Simulation summary

According to DFT (LDA), HfSeTe (space group P3m1) (remark: doubtful: it includes the strain energy of another functional's geometry) has an enthalpy of formation of -1.07 eV atom⁻¹.

According to MACE-MPA-0 (machine-learned potential), Sr2ZrSnO6 (space group P4/mmm, no. 123) has an enthalpy of formation of -2.85 eV atom⁻¹.

According to DFT-PBEsol, Ti2TaCo9 (space group P4/mmm, no. 123) has an enthalpy of formation of -0.28 eV atom⁻¹.

According to DFT (LDA), Ta3Nb4W (space group Pmmm, no. 47) has an enthalpy of formation of -0.01 eV atom⁻¹.

At the PET-OMat-S (machine-learned potential) level, GeC7 (space group P-43m, no. 215) shows an enthalpy of formation of 0.69 eV atom⁻¹.

At the MS2 level, ScGaO3 (space group R32, no. 155) (remark: doubtful: it includes the strain energy of another functional's geometry) shows an enthalpy of formation of -2.82 eV atom⁻¹.

At the MACE-MPA-0 (machine-learned potential) level, wurtzite ZnTe shows an enthalpy of formation of -0.50 eV atom⁻¹. Measurements on ZnTe (F-43m) find a formation enthalpy of -30 kcal/mol (298 K).

According to DFT (LDA), ordered In0.2Ga0.8P0.6As0.4 (space group Cm, no. 8) (remark: doubtful: it includes the strain energy of another functional's geometry) has an enthalpy of formation of -0.33 eV atom⁻¹.